crystal  symmetry  system  functional  remark  result
tetragonal ordered Zr0.5Ti1.5Ge  #107  neutral nitrogen interstitial, simulation box of 30 atoms  PBEsol  -  N(E) within ~0.4 eV of EF 0.846 states/eV per atom
Mg2Ni3In  P63/mmc  (11-20) surface, 7.6 Å film  r2SCAN  -  mean NN distance 2.482 Å; distance between the top and bottom atomic planes of the slab 6.943 Å; minimum distance between any two atoms 2.187 Å
(010) orthorhombic La2 O1 S2 surface  #36  15.3 Å thick  MVS  -  calculated band gap 2.51 eV
AuBi  -  (110) film, about 10 Å thick, with Ag for the outermost Au  HSE06  -  WF 4.27 eV
monoclinic Al1 As4 B1 Ga2  #8  sulfur substituting for arsenic (site 1 of 4), substituted fraction x = 1/36  LDA  doubtful: it includes the strain energy of another functional's geometry  substitutional energy -0.42 eV
trigonal Bi1 Cl6 Cs1 Mn1  #149  neutral chlorine-site vacancy, simulation box of 27 atoms  PBEsol  -  total spin magnetic moment of the cell 14 μ_B; highest spin moment of any atom 4.435 μ_B
(001) orthorhombic Al1 Au3 Ga2 surface  #59  5.2 Å thick  PBEsol  doubtful  WF 4.52 eV
tetragonal Cs1 H1 S1  #87  bismuth substituting for sulfur, substituted fraction x = 1/8  PBEsol  -  substitutional energy 3.19 eV
monoclinic O4 Sn3  #14  palladium substituting for tin (6-fold site), substituted fraction x = 1/12  rVV10  -  lattice constant a 8.287 Å; b 4.946 Å; c-axis length 5.825 Å; mean distance between the dopant and its 6 nearest neighbours 2.055 Å; relative variation of the volume per atom -1.298 %
orthorhombic As1 Bi1 Cd2 O6  #36  neutral oxygen-site vacancy (site 2 of 4), simulation box of 40 atoms  GW (G₀W₀@r2SCAN)  -  calculated width of the largest electronic gap close to EF 3.554 eV; calculated energy separation between the highest filled and lowest empty states 3.554 eV
Sn3Ge5  Pmm2  Al substituting for Sn (site 1 of 3), 1 in 12  r2SCAN+D3(BJ)  -  substitutional energy -0.04 eV
(100) monoclinic Se1 Sn1 Te1 surface  #12  11.6 Å thick  PBEsol  -  surface energy γ 0.11 J/m^2
monoclinic Hf1 Se3 Te1 Ti1  #6  neutral selenium-site vacancy (site 2 of 3), relative to the pure elements, supercell of 24 atoms  r2SCAN+D3(BJ)  -  E_f 3.04 eV
YbCrO3  Pnma  S substituting for O (5-fold site), 1 in 24  TPSSh  4f levels left out; 4f moments left out  calculated width of the largest electronic gap close to EF 2.590 eV; calculated energy separation between the highest filled and lowest empty states 2.590 eV; total spin magnetic moment of the cell 24 μ_B; highest spin moment of any atom 2.797 μ_B
RuCoCuAl  F-43m  (110) surface, 4.1 Å film  HSE06  doubtful  WF 4.46 eV
orthorhombic Al1 Mo5 Pt1 Ti1  #25  -  MACE-MPA-0 (machine-learned potential)  -  bulk modulus 232 GPa
cubic Cd1 O1  #225  neutral lithium interstitial, oxygen-rich, 32 atoms/cell  rSCAN  doubtful: it includes the strain energy of another functional's geometry  E_f -0.12 eV
(010) monoclinic Pt3 S1 Se3 Te2 surface  #8  5.8 Å thick  r2SCAN  doubtful: it includes the strain energy of another functional's geometry  surface energy γ 0.83 J/m^2
Nb2WMo3  Cmmm  (010) surface, 6.7 Å film  r2SCAN+SOC  -  N(E) within ~0.2 eV of EF 0.994 states/eV per atom
CaAu5  P6/mmm  Pd substituting for Au (8-fold site), 1 in 30  PBEsol  doubtful  substitutional energy -0.44 eV
(010) orthorhombic Al3 As1 Ga2 P4 surface  #44  7.8 Å thick  PBEsol  -  surface energy γ 0.90 J/m^2
Co  -  (0001) film, about 10 Å thick, with Rh for the outermost Co  MS1  -  magnetization M 1.09 μB per atom
monoclinic ordered In0.75Ga0.25Se  #8  two-dimensional structure, 2L  LDA  -  me* 0.14 m_e
(11-20) rhombohedral Ag1 Cl3 Mg1 surface  #148  6.5 Å thick  HSE06  -  calculated smallest direct gap 4.655 eV